Simulation summary

Sr₃PbHf₂O₉ in P3̄m1, no. 164
functional: DFT-PBEsol
median energy of optical excitations: 7.547 eV
harmonic average of the effective mass of holes over crystal directions: 1.205 m₀

CdSnO₃ in R3̄c, no. 167, -1% biaxial strain in the (0001) plane
functional: DFT-r2SCAN
median energy of optical excitations: 8.844 eV
strain energy per atom: 3.107 meV atom⁻¹
direction-averaged in-plane stress σip (positive for tension): -3.817 GPa

ordered K₀.₅Rb₀.₅UO₃ in Fm3̄m, no. 225, +2% uniaxial strain along [111]
functional: DFT-HSE06
remark: doubtful: the result may have an error that comes from the set-up or the analysis
median energy of optical excitations: 10.34 eV

HgZn₆S₇ in R3m, no. 160
functional: DFT-r2SCAN
median energy of optical excitations: 6.526 eV

HgBrI in Cmc2₁, no. 36
functional: DFT-r2SCAN
median energy of optical excitations: 5.957 eV

Ge2SiN4 in I-42d, +2% uniaxial strain along [001]
functional: DFT-PBEsol
median energy of optical excitations: 8.387 eV
strain energy per atom: 2.396 meV atom⁻¹
tension-positive uniaxial stress: 3.689 GPa

Zr₂N₂Te in Immm, no. 71, +3% biaxial strain in the (001) plane, other dimensions held
functional: DFT-PBEsol
median energy of optical excitations: 3.399 eV
strain energy per atom: 30.21 meV atom⁻¹
direction-averaged in-plane stress σip (positive for tension): 8.042 GPa

Ca₃In₃Sn₂VO₁₄ in P321, no. 150
functional: mBJ
median energy of optical excitations: 8.522 eV

Cs₅AuO₂Te in P4/mmm, no. 123, +1.5% uniaxial strain along [001], other dimensions held
functional: DFT-PBEsol
median energy of optical excitations: 5.382 eV
strain energy per atom: 0.986 meV atom⁻¹
tension-positive uniaxial stress: 0.619 GPa

8H-SiC in P63mc
functional: G0W0+BSE
median energy of optical excitations: 7.444 eV

ordered Hf₂Zr₀.₅Ti₀.₅N₂O₃ in Cm, no. 8, at 2 GPa
functional: DFT-r2SCAN
median energy of optical excitations: 7.284 eV

ordered RbAlSe₁.₅S₀.₅ in Pm, no. 6
functional: mBEEF
median energy of optical excitations: 7.270 eV

NaCaAs in F4̄3m, no. 216
functional: HSE06+BSE
median energy of optical excitations: 3.737 eV

BaAg₂SnSSe₃ in Cm, no. 8
functional: DFT-r2SCAN
median energy of optical excitations: 4.975 eV

HfSn₂PtS₈ in P3m1, no. 156, +3.6% biaxial strain in the (0001) plane
functional: G0W0+BSE
median energy of optical excitations: 4.493 eV

Ca₂Si₃O₈ in C2/m, no. 12
functional: DFT-r2SCAN
median energy of optical excitations: 13.18 eV